Crystal; Symmetry; Theory; Heat of formation [eV/atom]
Mg₂SiS₄; Fd3̄m; r²SCAN; -1.19
Ca₂Pd₃Ge; R3̄m; r2SCAN+rVV10; -0.80